L10 MnGa was studied in r2SCAN meta-GGA, where its wavelength of the dip in R(λ) equals 480 nm and its minimum reflectance of the dip equals 45 %.

Within r2SCAN meta-GGA, strontium copper sulfide (Sr2CuS3) (Immm, no. 71) is found to have a wavelength of the dip in R(λ) of 670 nm and a minimum reflectance of the dip of 14 %.

intermetallic Sc3Co2NiSn3 (P-62m, no. 189) was studied in r2SCAN meta-GGA, where its wavelength of the dip in R(λ) equals 430 nm and its minimum reflectance of the dip equals 48 %.

intermetallic LiLa2Al3 (R-3m, no. 166) was studied in r2SCAN meta-GGA, where its wavelength of the dip in R(λ) equals 700 nm and its minimum reflectance of the dip equals 61 %.

ordered NiSn0.5Ge0.5 (P-6m2, no. 187) was studied in r2SCAN meta-GGA, where its wavelength of the dip in R(λ) equals 420 nm and its minimum reflectance of the dip equals 41 %.

CuSnOS (P4/nmm, no. 129) was studied in r2SCAN+rVV10, where its wavelength of the dip in R(λ) equals 600 nm and its minimum reflectance of the dip equals 8 %.

intermetallic HfCoAl (P-62m, no. 189) was studied in r2SCAN meta-GGA, where its wavelength of the dip in R(λ) equals 400 nm and its minimum reflectance of the dip equals 50 %.

Within r2SCAN meta-GGA, Sr4InP (P4/mmm) is found to have a wavelength of the dip in R(λ) of 660 nm and a minimum reflectance of the dip of 28 %.

Within r2SCAN meta-GGA, scandium tungsten carbide (Sc2W2C3) (C2/m, no. 12) is found to have a wavelength of the dip in R(λ) of 410 nm and a minimum reflectance of the dip of 38 %.

Within r2SCAN meta-GGA, intermetallic ZrNi2ZnAl4 (I4/mmm, no. 139) is found to have a wavelength of the dip in R(λ) of 490 nm and a minimum reflectance of the dip of 42 %.

barium scandium oxide (Ba3Sc2O7) (I4/mmm, no. 139) was studied in r2SCAN meta-GGA, where its wavelength of the dip in R(λ) equals 510 nm and its minimum reflectance of the dip equals 3 %.

intermetallic Ba2RhPdGa6 (R-3m, no. 166) was studied in r2SCAN meta-GGA, where its wavelength of the dip in R(λ) equals 670 nm and its minimum reflectance of the dip equals 52 %.

Within r2SCAN meta-GGA, intermetallic NdZnIn (P63/mmc, no. 194) is found to have a wavelength of the dip in R(λ) of 480 nm and a minimum reflectance of the dip of 39 %.

intermetallic ZnAl (Cm, no. 8) was studied in r2SCAN meta-GGA, where its wavelength of the dip in R(λ) equals 630 nm and its minimum reflectance of the dip equals 73 %.

Within r2SCAN meta-GGA, Sc4BSe3 (Cmmm) is found to have a wavelength of the dip in R(λ) of 420 nm and a minimum reflectance of the dip of 28 %.

Sc4NiRh2Ga (R-3m) was studied in r2SCAN meta-GGA, where its wavelength of the dip in R(λ) equals 550 nm and its minimum reflectance of the dip equals 31 %.